Crystal & Case & Theory & Remark & DH_298 (bond dissociation enthalpy) [kJ/mol] \\
\hline
gas-phase reaction Co(triaz)2 → Co(triaz) + triaz & triaz: 1,3-diisopropyltriazenido & r2SCAN-D4//PBE0-D3(BJ) & not checked against measurements; a ground state's spin is unsure & 350.4 \\